CaY2Zn2Au (I4mm, No. 107) was studied in hybrid DFT (HSE06), where its density of states within about 0.4 eV of the Fermi level equals 0.546 states/eV per atom.

When unstrained MgSiO3 (enstatite, Pbca) is measured, the band gap is 8.8 eV (300 K, normal-incidence specular reflectance). MgSiO3 (Ibam, No. 72) (sheared by +1.12% between the [001] and [010] axes) was studied in DD-r2SCANH, where its computed smallest direct gap equals 9.273 eV.

Within HISS+SOC, Au5AgAl (P4/mmm) (remark: doubtful) is found to have a density of states within about 0.2 eV of the Fermi level of 0.253 states/eV per atom.

Within hybrid DFT (HSE06), ZrRh2Cu (P4/mmm, No. 123) is found to have a lowest optical phonon at the zone centre (negative if imaginary) of 141.2 cm⁻¹.

Within hybrid DFT (HSE06), Mg2Zn3Al (R-3m) (+1.6% biaxial strain in the (0001) plane) is found to have a computed band gap of 0.00 eV.

Ga3AlN3As (Pm, No. 6) ((001) in-plane biaxial strain of +1.2%) was studied in DFT (PBEsol), where its volume equals 13.7 Å³/atom.

Within DFT (r2SCAN), WNi4 (I4/m) (+1.2% uniaxial strain along [110]) (remark: without LO-TO splitting) is found to have a top optical phonon of 270 cm-1.

Within DFT (r2SCAN), Hf4PtPd (P4/mmm, No. 123) (uniaxially strained by +2.4% along [001], zero transverse strain) is found to have a density of states within about 0.2 eV of the Fermi level of 0.581 states/eV per atom and a uniaxial stress, positive in tension of 3.857 GPa.

Within AM05, Ru2CoAl3 (P-3m1, No. 164) is found to have a volume of 12.6 Å³/atom.

La3GeTe2 (P-3m1, No. 164) was studied in DFT (r2SCAN), where its resistivity from phonons at 300 K (in the basal plane) equals 37.82 μΩ cm, its resistivity from phonons at 300 K (along c) equals 33.48 μΩ cm, its electron-phonon coupling constant λ equals 0.271 and its electrons' mean free path at 300 K equals 7.702 nm.

Within PET-OMAD-S (machine-learned potential), Mg3AgCu2 (P4/mmm, No. 123) is found to have a shear modulus (Hill average) of 32.23 GPa, a Young's modulus (Hill average) of 83.75 GPa, an elastic constant C11 of 88.64 GPa, an elastic constant C12 of 58.20 GPa, an elastic constant C13 of 62.06 GPa and an elastic constant C33 of 83.72 GPa.

SrLa2S2F4 (I4/mmm) (+0.5% biaxial strain in the (001) plane) was studied in PET-MAD-S 1.6 (machine-learned potential) (remark: without LO-TO splitting), where its top optical phonon equals 371 cm-1.

Cs2SnS2O8 (R-3m) was studied in DFT (PBEsol), where its mean electron mass equals 1.15 m_e.

PdPtAg10 (C2/m, No. 12) was studied in DFT (PBEsol), where its longitudinal speed of sound in a polycrystal equals 4.035 km/s, its transverse speed of sound in a polycrystal equals 1.876 km/s and its elastic Debye temperature equals 248.4 K.

Zr2P2S (I4/mmm, No. 139) was studied in DFT (PBEsol) (remark: doubtful: the cell is unstable against strain in DFT), where its elastic constant C11 equals 74.68 GPa, its elastic constant C12 equals 122.7 GPa, its elastic constant C13 equals 46.88 GPa, its elastic constant C33 equals 59.85 GPa and its elastic constant C44 equals 9.55 GPa.

CsKRb2Mg4P4 (I4mm, No. 107) ((100) in-plane biaxial strain of -1%) was studied in PBE0, where its computed band gap equals 3.00 eV.

Mg6Al2N (Fm-3m, No. 225) was studied in SCAN+rVV10, where its density of states within about 0.2 eV of the Fermi level equals 0.428 states/eV per atom.

Within DFT (PBEsol), ZnSn2O5 (Cmcm, No. 63) is found to have an energy of formation of -1.60 eV/atom.

BaSrZnSb2 (Cmc2_1, No. 36) was studied in PET-OMat-S (machine-learned potential), where its volume equals 34.8 Å³/atom.

CuSiPS (R3m, No. 160) was studied in DFT (PBEsol), where its energy of formation equals -0.38 eV/atom.

MgGa3 (Pm-3m, No. 221) was studied in DFT (LDA), where its density of states within about 0.2 eV of the Fermi level equals 0.342 states/eV per atom and its mean Fermi velocity equals 12.79 10⁵ m/s.

Sc2SnS (R-3m, No. 166) was studied in hybrid DFT (HSE06), where its density of states within about 0.2 eV of the Fermi level equals 0.547 states/eV per atom and its mean Fermi velocity equals 4.578 10⁵ m/s.

Within hybrid DFT (HSE06), Ir2InGe (P4/mmm) is found to have a bulk modulus of 216 GPa.

Within DFT (PBEsol), PbHgS2 (P-3m1) is found to have an energy of formation of -0.24 eV/atom.

Mg2Cd2HgTe5 (Imm2) (-0.8% biaxial strain in the (100) plane) was studied in r2SCAN+SOC, where its computed band gap equals 1.22 eV.

V4Cr2N3 (C2, No. 5) was studied in DFT (r2SCAN), where its elastic Debye temperature equals 737.8 K.

Within PET-OMAD-S (machine-learned potential), ordered Sc0.5Al0.5N (P3m1, No. 156) (-2.4% equibiaxial strain in (0001), other strain components zero) is found to have an energy relative to the unstrained cell of 17.42 meV/atom and a mean in-plane stress, positive in tension of -9.996 GPa.

Within DFT (r2SCAN), SrCd2PbTeSe3 (Pm, No. 6) is found to have a computed smallest direct gap of 1.798 eV.

Within r2SCAN+D3(BJ), IrAsS (P2_13, No. 198) (in the IrSbS lattice) (remark: without LO-TO splitting) is found to have a top optical phonon of 334 cm-1.

KPN2 (Fd-3m, No. 227) was studied in PET-OMat-S (machine-learned potential) (remark: without LO-TO splitting), where its top optical phonon equals 1265 cm-1.

ordered VSe1.5Te0.5 (P-6m2, No. 187) was studied in DFT (PBEsol) (remark: doubtful: it includes the strain energy of another functional's geometry), where its energy of formation equals -0.60 eV/atom.

Ra2TeF2 (I4/mmm, No. 139) was studied in SOGGA, where its volume equals 27.7 Å³/atom.